{"formula": "orthorhombic Sc6Zn5Sn(010) surface", "sg": "Cmmm", "case": "21.3 Å film", "xc": "r²SCAN", "density of states N(E) averaged over approximately EF ± 0.2 eV [states/eV per atom]": 0.900}
{"formula": "tetragonal V4Ni5", "sg": "I4/mmm", "case": "substitutional Co on the Ni site (next to 8 Ni and 4 V), 1 in 15", "xc": "GGA-PBEsol", "density of states N(E) averaged over approximately EF ± 0.4 eV [states/eV per atom]": 1.214}
{"formula": "rhombohedral In4Al2P3As3", "sg": "R3", "xc": "GGA-PBEsol", "heat of formation [eV atom⁻¹]": -0.27}
{"formula": "orthorhombic SrAg2GeS4", "sg": "I222", "xc": "PET-OMat-S (machine-learned potential)", "mean atomic volume [Å³ per atom]": 23.2}
{"formula": "orthorhombic Ca2Bi2O7", "sg": "Imma", "case": "substitutional Ge on the Bi site (site 2 of 2), 1 in 8", "xc": "GGA-PBEsol", "net μ_spin per cell [μ_B]": 1, "largest local spin magnetic moment μ_spin [μ_B]": 0.154}
{"formula": "monoclinic Rb3KAu2Sb2", "sg": "Pm", "case": "substitutional Na on the Rb site (site 1 of 3), 1 in 12", "xc": "B3LYP", "calculated maximum gap around the Fermi energy [eV]": 2.012, "calculated energy gap between occupied and unoccupied states [eV]": 2.012}
{"formula": "trigonal BeHg2Te3", "sg": "P3m1", "xc": "HSE", "calculated energy gap between occupied and unoccupied states [eV]": 0.488}
{"formula": "rhombohedral silver indium selenide", "sg": "R-3m", "case": "substitutional Co on the In site, 1 in 7", "xc": "r²SCAN", "lattice constant a [Å]": 3.910, "unit-cell parameter c [Å]": 19.87, "average distance from the dopant site to its 6 nearest neighbors [Å]": 2.463, "atomic volume change ΔΩ/Ω0 [%]": -2.847}
{"formula": "trigonal FeCo2", "sg": "P-3m1", "case": "substitutional Cu on the Fe site, 1 in 12", "xc": "SevenNet-l3i5 (machine-learned potential)", "substitutional energy [eV]": -0.70}
{"formula": "Ra2ScSbO6", "sg": "Fm-3m", "xc": "GGA-PBEsol", "calculated Eg [eV]": 3.22}
{"formula": "tetragonal TaNb9(101) surface", "sg": "P4/mmm", "case": "12.8 Å film", "xc": "HISS", "density of states N(E) averaged over approximately EF ± 0.2 eV [states/eV per atom]": 0.845}
{"formula": "W2Mo3S2Se8", "case": "two-dimensional structure", "xc": "WC", "electron affinity [eV]": 3.95}